Calculated properties

Q: What does dielectric-dependent r2SCAN hybrid on r2SCAN geometries give for Ni_Si at a 30° Si-core Shockley partial on the (0001) basal plane of hexagonal SiC [P6_3mc] (4H polytype, Burgers vector 1/3⟨1-100⟩, line along ⟨11-20⟩, glide plane (0001), core structure: glide set, with its core atoms paired along the line, one defect per 12.3 Å of line) (remark: the same calculation in r2SCAN missed its lab check in Si)?
A: The binding energy to the dislocation (positive = attractive) for a mid-gap Fermi level, charge state 0 at the core and -1 in the bulk is 1.45 eV.

Task: estimate the r2SCAN+rVV10 result for the reaction Si-O + HCl → Si-Cl + H-O of one molecule with one Si-O bond in a-SiO2 with OH:Si = 1:6 (Si36O75H6 cell) (one 1.64 Å bond in a 125° Si–O–Si bridge, selected for low TS energy, attacked Si center bearing 4 O, leaving O shared by 2 Si, evaluated prior to the molecule's arrival) (remark: the glass is a bond-switching model).
Answer: partial charge of the attacked silicon from Bader analysis 3.26 e and Bader charge on the leaving O atom -1.63 e